## irarsite (IrAsS) (space group P213)
PBE0 results
theoretical band gap Eg: 3.18 eV

## hexagonal Hf3Zr3CoIn2 (space group P-62m)
mBEEF results
density of electronic states g(E) within roughly 0.4 eV on either side of the Fermi level: 1.002 states/eV per atom